First-principles data

Task: estimate the transition-state theory on rev-vdW-DF2//r2SCAN+rVV10 result for the reaction O-H* + MoO2Cl2 → O-MoO2Cl* + HCl at a full inhibitor layer of methanesulfonic acid (bound by MeSO3H + OH* → CH3SO3* + H2O; 3.4 per nm²) on amorphous SiO₂ with 4.1×10¹⁴ OH/cm² (1.45 nm² slab cell, gas phase at 10 Pa) (remark: not checked against measurements; one patch of a glass that a learned potential made; the slab has a lower form; with estimated vibrations).
Answer: log10 of the rate constant of the reaction from the adsorbed state in s⁻¹ (400 °C) -2.9